Computed values

| Compound | Symmetry | Method | Average plasma frequency [eV] |
|---|---|---|---|
| Pr2Fe3CoGe4 | P-4m2 | r²SCAN, from the Fermi surface | 1.96 |
| Sc4SbS3 | P63/mmc | r²SCAN, from the Fermi surface | 3.43 |